First-principles data

Formula & Case & Method & Remark & C 1s XPS chemical shift from C bound to 3 H and one O in gas-phase hafnium(IV) methoxide [eV] \\
\hline
a-SiO$_2$ (4.1 Si-CH$_3$/nm²) & C atom (bonded to 3 H and O; C-O 1.43 Å; one of 2 alike) of intact adsorbed Hf(OMe)4, coverage 0.69 per nm² & PBEsol ΔSCF on r2SCAN+rVV10 geometries & not checked against measurements; one small patch, and a learned potential made the glass & -0.47 \\